Crystal & Space group & System & Method & Remark & Local spin population from Voronoi analysis [electrons] & Integrated s spin density inside the atomic PAW sphere [electrons] & net p-electron spin within the atom's projector augmented-wave sphere [electrons] & Atomic d spin population ρd (PAW sphere) [electrons] & f-orbital spin population in the atom's PAW sphere [electrons] \\
\hline
polar orthorhombic HfO2 & Pca2_1 & Ta at the Hf position (Ta_Hf), charge -1, spin 1, about C1 symmetry, nucleus: Ta with 7 O at 2.12 to 2.31 Å, part of the defect and with the most spin & HSE06 & the electron may be partly the host's own & 1.336 & 0.130 & 0.002 & 1.287 & 0.002 \\